DFT results

Calculations on Nb2Pt3Sn2Sb (No. 44) with r2SCAN yield a net spin moment of 0.00 μB/atom.
With HSE06, we obtain for HgBO2 (No. 5) a net spin moment of 0.00 μB/atom.
With r2SCAN, we obtain for W2AuBe2 (No. 127) a net spin moment of 0.00 μB/atom.
With r2SCAN, we obtain for TlZnF3 (No. 221) a net spin moment of 0.00 μB/atom.
With r2SCAN, we obtain for TbCd3 (No. 194) (remark: 4f moments left out) a net spin moment of 0.00 μB/atom.
Calculations on Na3InO2F2 (No. 166) with r2SCAN yield a net spin moment of 0.00 μB/atom.
With r2SCAN+rVV10, we obtain for LaCuZnAs2 (No. 156) a net spin moment of 0.00 μB/atom.
With r2SCAN, we obtain for Tc4Pt2H (No. 8) a net spin moment of 0.00 μB/atom.
Calculations on Ba2PbSnO6 (No. 225) with r2SCAN yield a net spin moment of 0.00 μB/atom.
With r2SCAN, we obtain for Mg2ThSiN4 (No. 121) a net spin moment of 0.00 μB/atom.
Calculations on CaHfBi (P4/nmm) with r2SCAN yield a net spin moment of 0.00 μB/atom.
Calculations on K2PtCl4 (P4/mmm) with r2SCAN yield a net spin moment of 0.00 μB/atom.
With r2SCAN+rVV10, we obtain for GeAsSe (No. 38) a net spin moment of 0.00 μB/atom.
With r2SCAN+rVV10, we obtain for Pt2SbTe2 (R3m) a net spin moment of 0.00 μB/atom.
With r2SCAN, we obtain for BiBr (No. 63) a net spin moment of 0.00 μB/atom.
Calculations on Sr3Si2As4 (C2/c) with r2SCAN+rVV10 yield a net spin moment of 0.00 μB/atom.